Ta3SBr7 in Cm, +3% uniaxial strain along [010] by HSE12 → strong-absorption edge at α = 10 × 10⁴ cm⁻¹ 1.995 eV, reflectance (589 nm) 25.08 %, real refractive index (589 nm) 2.760, optical extinction coefficient at a wavelength of 589 nm 0.774, real refractive index (193 nm) 2.343, optical extinction coefficient at a wavelength of 193 nm 0.761